Task: estimate the rev-vdW-DF2 result for Ag₃Zn₃Pd₂La₄ (Fmm2, no. 42) (remark: doubtful: it includes the strain energy of another functional's geometry).
Answer: formation energy per atom -0.51 eV atom⁻¹

Task: estimate the vdW-DF-cx result for RuTa₃ (Immm, no. 71).
Answer: formation energy per atom -0.23 eV atom⁻¹

Task: estimate the DFT-r2SCAN result for Hg₃CdSe₄ (P4̄3m, no. 215).
Answer: formation energy per atom -0.36 eV atom⁻¹

Task: estimate the DFT-HSE06 result for InZnRbBr₆ (P312, no. 149).
Answer: formation energy per atom -1.24 eV atom⁻¹

Q: What does r²SCAN+SOC give for BaCdTiSe4 (P4/nbm)?
A: The formation energy per atom is -1.45 eV atom⁻¹.

Q: What does DFT-r2SCAN give for TaReMoP3 (Cm)?
A: The formation energy per atom is -0.63 eV atom⁻¹.

Task: estimate the PET-OMat-S (machine-learned potential) result for SrMgSb (I4/mmm).
Answer: formation energy per atom -0.72 eV atom⁻¹

Q: What does PET-OMat-S (machine-learned potential) give for BaCu2P4 (I4/mmm)?
A: The formation energy per atom is -0.46 eV atom⁻¹.